| compound | symmetry | functional | result |
|---|---|---|---|
| Mg8In2Ga | Immm | r²SCAN | single-crystal elastic constant C11 78.2 GPa; single-crystal elastic constant C12 32.8 GPa; single-crystal elastic constant C13 19.7 GPa; single-crystal elastic constant C22 64.2 GPa; single-crystal elastic constant C23 42.7 GPa; single-crystal elastic constant C33 66.9 GPa |
| LiNa2KH4 | Cmcm | r²SCAN | energy above the ground-state hull 18 meV/atom; crystal binding energy relative to isolated atoms 2.06 eV per atom; density 1.35 g/cm³ |
| Ta3PuTl2O12 | R-3m | r2SCAN+U | number of electrons in occupied 5f states per Pu atom 4.7; plutonium 5f band centre (filled states only, valence band top at zero) -2.24 eV; number of electrons in occupied 5d states per Ta atom 2.3; tantalum 5d band centre (filled states only, valence band top at zero) -3.60 eV; number of electrons in occupied 2p states per O atom 4.7; oxygen 2p band centre (filled states only, valence band top at zero) -2.27 eV |
| Ir2CoSc3 | Cmmm | r²SCAN | nearest-neighbour Sc–Co distance 2.73 Å; nearest-neighbour Sc–Ir distance 2.75 Å |
| InIrLa3 | P2_1/m | r²SCAN | modulus of rigidity 14.6 GPa; E 39.2 GPa; Poisson's ratio 0.34; density 7.69 g/cm³; bulk modulus 40.8 GPa; elastic anisotropy index Aᵁ 1.2 |
| NaSbO2F2 | P21/c | r²SCAN | effective mass of holes in the c direction 8.3 m₀; hole effective mass along the b axis 26 m₀ |
| Al2Rh3Sc | P4/mmm | r²SCAN | ⟨q_Bader⟩(Sc) 1.55 e; ⟨q_Bader⟩(Rh) -1.83 e; ⟨q_Bader⟩(Al) 1.97 e |
| SrCo3O13P3 | P2_1/m | r2SCAN+U | atomic volume 11.9 A^3/atom |
| PrNHCl | P6_3mc | r²SCAN | formation energy per atom -1.61 eV per atom |
| PdNiO | P4/mmm | r²SCAN | ⟨q_Bader⟩(Ni) 0.97 e; ⟨q_Bader⟩(Pd) 0.15 e; ⟨q_Bader⟩(O) -1.11 e |
| Y2SnS4 | Fd-3m | r2SCAN+rVV10 shifted to the HSE06 gap | long-wavelength limit of the optical refractive index n∞ 2.70; electronic part of the relative permittivity (εel) 7.30; refractive index at 589 nm 4.16; direct optical absorption onset E_onset at 1 μm⁻¹ 2.04 eV; theoretical E_onset − Eg 0.09 eV; direct optical absorption onset E_onset at 10 μm⁻¹ 2.06 eV |
| AlZn3La3 | C2/m | r²SCAN | N(EF) 0.65 per eV per atom |
| Ru2TmSi2 | I4/mmm | r²SCAN | formation energy per atom -0.97 eV per atom |
| CeB4 | P4/mbm | r²SCAN | reflectance at 450 nm 53 %; reflectance at 550 nm 57 %; reflectance at 633 nm 49 %; reflectance at 650 nm 46 % |
| Cu15PtNi4 | P4/mmm | r²SCAN | formation energy per atom 0.00 eV per atom |
| Zr4BiSb | I4mm | r²SCAN | average Bader volume of Zr 18.6 Å³; average Bader volume of Bi 33.2 Å³; average Bader volume of Sb 32.0 Å³ |